DFT results

## AgInS2(103)/AgGaS2(103) interface
r²SCAN+rVV10 with dielectric-dependent hybrid r²SCAN band edges results
remark: not checked against measurements
valence offset (film less substrate): 0.07 eV
conduction offset (film less substrate): -0.82 eV

## P-43m Cu3VSe4(110) on Ia-3 Y2O3(110)
r²SCAN+rVV10 with HSE06 band edges results
valence offset (film less substrate): 2.25 eV
conduction offset (film less substrate): -1.73 eV